First-principles data

TiRuV4W2O20 in Pm was studied in r²SCAN+rVV10, where its energy of mixing ΔE$_{mix}$ (reference states: RuV$_2$WO$_{10}$ and TiV$_2$WO$_{10}$, both in space group Pmn21) equals -6.922 meV/atom.